Simulation summary

formula	case	functional	remark	result
β-ZrF4(100)	reaction Zr(HCOO)4* → Zr vacancy + Zr(HCOO)4(g) at a top Zr atom (originally bonded to 6 F), 1.54 nm² cell	RPBE//r2SCAN+rVV10	not checked against measurements; a state may be metastable	E_des(etch product) -0.11 eV
C2H2* dissociation to 2 CH* on the Si/Ti termination of Ti5Si3(0001)	-	RPBE//rev-vdW-DF2	the saddle has no imaginary mode on a rigid slab; its magnetic state may differ from rev-vdW-DF2's; the program warned about an electronic state; the barrier may be too low, as DFT didn't follow the whole path	saddle-point energy with respect to the gaseous reactant -1.67 eV
amorphous HfO2 with 6.7 OH per nm²	(cyclopentadienyl)tris(dimethylamido)hafnium adsorbed, 1.19 nm² cell, gas at 10 Pa	transition-state theory on r2SCAN+rVV10	not checked against measurements; includes a rearrangement of the surface; one patch of a glass that a learned potential made	log10 θ_mol,eq (fractional, non-reactive) at 250 °C -3.6
aqueous cleavage of the Si-O bond of Si(OH)2-O in the ring Si(OH)2O(SiH2O)2 (a cluster model of strained SiO2) by F⁻	with 3 extra explicit water molecules and 1 M etchant, via an associative route	LC-ωPBE-D3(BJ)/SMD//B3LYP-D4	this method missed its lab check	complexation free energy at 25 °C (reactant complex minus separated reactants) 20.6 kJ mol⁻¹; ΔG_TS1 relative to the sum of the isolated reactants (Si–F bond making, T = 25 °C) 44.2 kJ mol⁻¹; Gibbs energy of the addition intermediate at 25 °C measured from the isolated reactants 25.5 kJ mol⁻¹; free energy of the second transition state (Si–O bond breaking) relative to the isolated reactants at 25 °C 54.7 kJ mol⁻¹; ΔG of the product complex vs. separated reactants (25 °C) 24.0 kJ mol⁻¹